DFT results

PtTiCuAl3 (space group Pmm2, #25) | DFT (PBEsol) (remark: without LO-TO splitting) | maximum zone-center phonon frequency (no LO-TO splitting) 329 cm^-1